Computed values

compound & symmetry & method & volume [Å³ per atom] \\
\hline
CaCdSnGeTe4 & Pmmm, orthorhombic & r²SCAN+rVV10 & 29.5 \\
Th2COTe & I-4m2, tetragonal & r²SCAN & 22.5 \\
La2Sc3Ni5 & P4/nmm, tetragonal & r²SCAN & 18.5 \\
Mg3Rh2Sb4 & P-3m1, trigonal & r²SCAN+rVV10 & 22.0 \\
MgBeZrSiN4 & Pc, monoclinic & r²SCAN & 10.9 \\
ZnZrN & P3m1, trigonal & r²SCAN & 15.1 \\
SrSnNbN3 & P4/nmm & r²SCAN & 16.4 \\
Co3GaGe3 & F222, orthorhombic & r²SCAN & 13.7 \\